Calculated properties

According to harmonic transition-state theory on RPBE//rev-vdW-DF2, the dissociation of adsorbed Al(C2H5)Cl into adsorbed Al(C2H5) and Cl on the Al/Rh-terminated RhAl(110) surface has a base-10 logarithm of the forward reaction rate constant in s⁻¹ at 200 °C of 11.5, a base-10 logarithm of the forward reaction rate constant in s⁻¹ at 300 °C of 11.8, a base-10 logarithm of the forward reaction rate constant in s⁻¹ at 400 °C of 11.9 and a lg(k_rev/s⁻¹) at 300 °C, site-normalised, unit coverages of 11.9.

At the harmonic transition-state theory on r2SCAN+rVV10//rev-vdW-DF2 level, the reaction SiSiSi* → Si2* + Si* on Rh(111) (remark: the same calculation in rev-vdW-DF2 missed its lab check on barriers; an adsorbate's atoms are at most weakly bonded to each other; the slab's lower magnetic state isn't used) shows a base-10 logarithm of the forward reaction rate constant in s⁻¹ at 200 °C of 10.8, a base-10 logarithm of the forward reaction rate constant in s⁻¹ at 300 °C of 11.1, a base-10 logarithm of the forward reaction rate constant in s⁻¹ at 400 °C of 11.3 and a lg(k_rev/s⁻¹) at 300 °C, site-normalised, unit coverages of 9.9.

According to harmonic transition-state theory on RPBE//rev-vdW-DF2, breakdown of RuH(PF2)2(PF3)2 already adsorbed on ruthenium (0001) into RuH(PF2)2(PF3)* and PF3* (remark: a bond is so stretched that an adsorbate may be little more than its pieces; the barrier may be far too high, as the path may not begin at the reactant's lowest pose; the path may not begin at the reactant's pose) has a base-10 logarithm of the forward reaction rate constant in s⁻¹ at 200 °C of 5.7, a base-10 logarithm of the forward reaction rate constant in s⁻¹ at 300 °C of 6.9 and a base-10 logarithm of the forward reaction rate constant in s⁻¹ at 400 °C of 7.7.

According to harmonic transition-state theory on rev-vdW-DF2, the reaction Ti(N(CH3)2)2Cl2* + AlH2* → Ti(N(CH3)2)2Cl* + AlH2Cl* on Al-terminated Al3Ti(110) (remark: this method missed its lab check on barriers) has a log₁₀(k1/s⁻¹), forward step, per site with θ = 1 for each adsorbed reactant, T = 200 °C of 7.5, a log₁₀(k1/s⁻¹), forward step, per site with θ = 1 for each adsorbed reactant, T = 300 °C of 8.5, a log₁₀(k1/s⁻¹), forward step, per site with θ = 1 for each adsorbed reactant, T = 400 °C of 9.2 and a lg(k_rev/s⁻¹) at 300 °C, site-normalised, unit coverages of 5.8.

According to harmonic transition-state theory on rev-vdW-DF2, the reaction Mo(PhEt)* → Mo* + PhEt* on Mo(110) precovered with 8.0 O per nm² (1.12 nm² cell, PhEt: ethylbenzene) (remark: this method missed its lab check on clean surfaces' barriers; only an estimate, as no saddle converged) has a base-10 logarithm of the forward reaction rate constant in s⁻¹ at 200 °C of -7.8, a base-10 logarithm of the forward reaction rate constant in s⁻¹ at 300 °C of -4.0 and a base-10 logarithm of the forward reaction rate constant in s⁻¹ at 400 °C of -1.3.

According to harmonic transition-state theory on optB88-vdW//rev-vdW-DF2, the reaction Ir(MeCp)(cod)* → Ir(cod)* + (MeCp)* on Ir(111) precovered with 0.6 (MeCp) per nm² (1.61 nm² cell, cod: 1,5-cyclooctadiene) (remark: the same calculation in rev-vdW-DF2 missed its lab check on clean surfaces' barriers; the saddle is mainly another motion than the bond's breaking; may be too fast, as any rise to the separated fragments isn't counted) has a base-10 logarithm of the forward reaction rate constant in s⁻¹ at 200 °C of 2.0, a base-10 logarithm of the forward reaction rate constant in s⁻¹ at 300 °C of 4.0 and a base-10 logarithm of the forward reaction rate constant in s⁻¹ at 400 °C of 5.4.

At the harmonic transition-state theory on optB88-vdW//rev-vdW-DF2 level, the elementary step Mo(NH2)I3* → Mo(NH)I3* + H* on β-Mo2N(001) (Mo/N termination) (remark: the same calculation in rev-vdW-DF2 missed its lab check on barriers; the program warned about an electronic state; close to its periodic image, so may depend on the cell's size) shows a base-10 logarithm of the forward reaction rate constant in s⁻¹ at 200 °C of -0.3, a base-10 logarithm of the forward reaction rate constant in s⁻¹ at 300 °C of 2.1 and a base-10 logarithm of the forward reaction rate constant in s⁻¹ at 400 °C of 3.8.

At the harmonic transition-state theory on rev-vdW-DF2 level, the reaction WOCl4* + Si* → WOCl3* + SiCl* on Si-terminated tetragonal WSi2(112) (remark: this method missed its lab check on barriers; the saddle has no imaginary mode on a rigid slab; the barrier may be far too high, as the path may not begin at the reactant's lowest pose) shows a log₁₀(k1/s⁻¹), forward step, per site with θ = 1 for each adsorbed reactant, T = 200 °C of 7.1, a log₁₀(k1/s⁻¹), forward step, per site with θ = 1 for each adsorbed reactant, T = 300 °C of 8.0 and a log₁₀(k1/s⁻¹), forward step, per site with θ = 1 for each adsorbed reactant, T = 400 °C of 8.6.